Formula & Symmetry & Case & Functional & Remark & Result \\
\hline
potassium at the Σ5 (310)[001] symmetric tilt grain boundary in fcc gold & - & area per solute atom of 0.54 nm² & RPBE & only its sign in r2SCAN was checked against measurements & free-surface minus interface segregation energy per solute atom (Rice-Wang, negative = embrittling), with the most stable site on either fracture surface -1.07 eV \\
the gas-phase abstraction Ni(dmap)2 + H → Ni(CH3N(CH2)CH2CH(CH3)O)(dmap) + H2 & - & dmap: 1-dimethylamino-2-propoxide & ωB97M-V//ωB97X-D3(BJ) & this method missed its lab check on activation energies; spin-contaminated & enthalpy of activation at 298 K (doublet pathway, from separated reactants) 29.1 kJ mol⁻¹ \\
Sr-doped polar orthorhombic HfO$_{2}$ (Pca2₁) with Sr on 3.12% of cation sites and charge-compensating vacancies on 1.56% of O sites & - & (111) film under +1% biaxial strain, one quasirandom Hf$_{31}$SrO$_{63}$ supercell, lowest of the unconstrained polarization-reversal paths found, 32 f.u. reversed & r2SCAN+rVV10 & - & cell volume per cation at the saddle point 33.44 Å3; calculated bandgap energy (at the transition state) 4.86 eV \\
rock-salt magnesium oxide & - & B$_{Mg}$–v$_{O}$ center, charge +3, Cs symmetry, local vibrational mode: the 4th highest of 4 & r2SCAN meta-GGA & its lab check passed, but had no case like this & vibrational frequency in the harmonic approximation 755 1/cm; ω$_{harm}$ (defect B: ¹¹B → ¹⁰B) 777 1/cm \\
HfO$_{2}$/SiO$_{2}$ stack on a (110)-oriented silicon substrate, with SiO$_{2}$ next to the silicon & - & interface 2, the first interface of SiO2 with HfO2 & HSE06 hybrid DFT & one small model of the interface; this method missed its lab check & ΔE$_{V}$, E$_{V}$(a-SiO$_{2}$) − E$_{V}$(a-HfO$_{2}$) -0.86 eV; ΔE$_{C}$ = E$_{C}$(a-HfO$_{2}$) − E$_{C}$(a-SiO$_{2}$) -1.06 eV \\
amorphous In-Ga-Zn oxide (In:Ga:Zn = 10:1:1) & - & In atom (bonded to 6 O; 3.30 Å from the defect) at interstitial H (charge +1; as a hydroxyl; nearest metals Ga at 2.4 Å, In at 2.6 Å, In at 2.9 Å, In at 3.1 Å and In at 3.3 Å) & r2SCAN meta-GGA & such values missed their lab check, which had only other elements; a learned potential made the glass; includes a lasting rearrangement of the glass & C_Q(¹¹⁵In) 327 MHz; electric field gradient asymmetry parameter 0.51 \\
Os$_{4}$Al$_{13}$ & C2/m, No. 12 & r2SCAN-optimized geometry with lattice parameters b < c < a & HSE06 + Boltzmann transport with a constant mean free path & the same calculation in r2SCAN missed its lab check; so anisotropic that a polycrystal's value can lie far from the mean & direction-averaged ordinary low-field Hall coefficient R$_{H}$ at 295 K (negative for electrons) 8.42 ×10⁻¹⁰ m³/C \\
a stack of MoSe2, WSe2 and MoSe2 (bottom to top) in AbA BcB CaC stacking & - & sites lettered from the bottom, anions in capitals, strained to a common lattice & optB86b-vdW & not checked against measurements & valence band edge referenced to the upper vacuum level -5.214 eV; CB edge position vs. top vacuum level -4.153 eV \\
gaseous TaCl(NH2) & - & name: amidochlorotantalum & ωB97X-D3(BJ) & a ground state's spin is unsure & distance between the tantalum and chlorine atoms 2.285 Å; distance between the tantalum and nitrogen atoms 1.945 Å; angle subtended at Ta by Cl and N 147 deg \\
Ti(CH$_{3}$CH(CH$_{2}$)CH$_{3}$)(CH$_{3}$)Cl$_{2}$(ad) → Ti(CH$_{3}$)Cl$_{2}$(ad) + CH$_{3}$CH(CH$_{2}$)CH$_{3}$(ad) on Al$_{3}$Ti(110) (Al-terminated) & - & - & harmonic transition-state theory on optB88-vdW//rev-vdW-DF2 & the same calculation in rev-vdW-DF2 missed its lab check on barriers & log₁₀ of the forward rate constant k$_{f}$ (s⁻¹) at 200 °C 8.4; log₁₀ of the forward rate constant k$_{f}$ (s⁻¹) at 300 °C 9.4; log₁₀ of the forward rate constant k$_{f}$ (s⁻¹) at 400 °C 10.1; log10(k$_{rev}$/s⁻¹) at 300 °C, per site at unit coverages 10.0 \\
wurtzite GaN co-doped with Zn (16.7% of cation sites) and Si (16.7% of cation sites) & - & (0001) film, -2% biaxial strain, one Ga$_{32}$Zn$_{8}$Si$_{8}$N$_{48}$ SQS & DFT-LDA & not checked against measurements & √(C$_{33}$^D/ρ) 8.62 km s⁻¹ \\
Cu atom dissolved interstitially in amorphous As$_{2}$Se$_{3}$ & - & total cell charge 0, mean over cells of the lowest-energy site & HSE06 on r2SCAN geometries & not checked against measurements; a learned potential made the glass; the guest binds to a flaw of the glass in some cells & dissolution energy with respect to a free Cu atom -3.00 eV \\
Se substituting for N in free-standing single-layer h-BN & - & - & HSE06 hybrid DFT & such sites, shapes and spins missed their lab check & net spin magnetic moment (q = -1) 0.0 μ_B; shortest Se–B interatomic distance at charge -1 1.99 Å; net atomic charge of Se from Bader analysis, charge state -1 -0.78 e \\
a-HfO$_{2}$ slab with 6.7 surface OH per nm² & - & reaction O-[C5H13O2Si]* + Hf(OtBu)4 → O-Hf(OtBu)3* + [C5H13O2Si]OtBu* (Hf(OtBu)4 = tetrakis(tert-butoxo)hafnium) at a full inhibitor layer of trimethoxy(propyl)silane (bound by Si(nPr)(OMe)3 + H* → SiC5H13O2* + CH4O; 2.5 per nm²), less one molecule per cell,, slab cell with a surface area of 1.19 nm² & optB88-vdW//r2SCAN+rVV10 & not checked against measurements; an unconfirmed saddle; crowded by its periodic images; one patch of a glass that a learned potential made & energy barrier with respect to the adsorbed state 2.04 eV \\
the reaction 2 WO2Cl2(g) → W(s) + WOCl4(g) + 3/2 O2(g) & - & - & RPBE//rev-vdW-DF2 & this method missed its lab check, putting depositions too far uphill & ΔE$_{el}$ for the reaction 7.84 eV; Gibbs free energy of reaction at 200 °C and 1 bar partial pressure of each gas 7.63 eV; Gibbs free energy of reaction at 300 °C and 1 bar partial pressure of each gas 7.58 eV; Gibbs free energy of reaction at 400 °C and 1 bar partial pressure of each gas 7.54 eV \\
amorphous Si3N4 with 4.3 NH2 and 4.3 NH per nm² & - & etch step (*N)3Si(NH2) + HF(g) + H2O(g) → (*N)2SiF(NH2) + *NH + H2O(g) (HF breaking the Si-N back bond, with H2O as the proton's relay), at the Si that starts bonded to N at 1.72, N at 1.75, N at 1.77 and N at 1.77 Å, whose 1.77 Å bond breaks, 1.16 nm² cell & transition-state theory on RPBE//r2SCAN+rVV10 & r2SCAN+rVV10 missed its lab check on barriers; a lower path may exist; its edge-sharing tetrahedra may be unusually reactive; one patch of a glass that a learned potential made; one site of one small amorphous model; the surface is metastable, as it has a lower form & common logarithm of the rate coefficient in s⁻¹ for crossing the barrier from the adsorbed state at 25 °C -17.5; common logarithm of the rate coefficient in s⁻¹ for crossing the barrier from the adsorbed state at 250 °C -4.2; common logarithm of the rate coefficient in s⁻¹ for crossing the barrier from the adsorbed state at 600 °C 2.9 \\